RuGe2 [Pnnm] was studied in hybrid DFT (HSE06), where its lowest zone-centre optic mode frequency (negative when imaginary) equals -79.49 cm⁻¹.